Calculated properties

bimolecular gas-phase exchange In(CH$_{3}$)$_{3}$ + SiH$_{2}$Cl$_{2}$ → In(CH$_{3}$)$_{2}$Cl + SiH$_{2}$ClCH$_{3}$
functional: PBE0-D3(BJ)//ωB97X-D3(BJ)
remark: not checked against measurements
enthalpic barrier at 298 K from infinitely separated reactants along the singlet reaction path: 62.0 kJ/mol

gas-phase reaction GeH3(SH) → GeH2 + H2S
functional: r2SCAN-D4//PBE0-D3(BJ)
remark: not checked against measurements; the saddle lies below the separated products
one-step activation enthalpy at 298 K: 183.8 kJ/mol